Task: estimate the a hydrogen-like model (on r2SCAN+rVV10's band mass) result for the Sc interstitial in Tl<sub>2</sub>HfO<sub>3</sub> (P2<sub>1</sub>/m) (remark: a hydrogen-like estimate).
Answer: E<sub>C</sub> − E<sub>D</sub> (HSE06) 0.01 eV and HSE06-calculated depth ΔE of the deepest defect level from the closer of E<sub>c</sub> and E<sub>v</sub> 0.09 eV

Q: What does the study of a defect in HSE06 (with r2SCAN's lattice and size correction) give for a Pt atom occupying an Ag lattice site in Ag<sub>2</sub>CuAsO<sub>4</sub> (P1)?
A: The E<sub>C</sub> − E<sub>D</sub> (HSE06) is 0.65 eV and the HSE06-calculated depth ΔE of the deepest defect level from the closer of E<sub>c</sub> and E<sub>v</sub> is 0.41 eV.

Q: What does the study of a defect in HSE06 (with r2SCAN+rVV10's lattice and size correction) give for the Na interstitial in Sn<sub>2</sub>WO<sub>5</sub> (P2<sub>1</sub>/c)?
A: The E<sub>C</sub> − E<sub>D</sub> (HSE06) is 0.43 eV and the HSE06-calculated depth ΔE of the deepest defect level from the closer of E<sub>c</sub> and E<sub>v</sub> is 0.43 eV.

Task: estimate the the study of a defect in HSE06 (with r2SCAN+rVV10's lattice and size correction) result for Nb on Bi's site in Ca2Bi10O17 (P1).
Answer: E<sub>C</sub> − E<sub>D</sub> (HSE06) 0.05 eV and HSE06-calculated depth ΔE of the deepest defect level from the closer of E<sub>c</sub> and E<sub>v</sub> 1.22 eV